Simulation summary

Calculations on calcium amidoborane (C2) with r2SCAN, static, by perturbation theory yield a largest static d for like polarisations of 0.46 pm/V and a powder-averaged static d of 0.32 pm/V.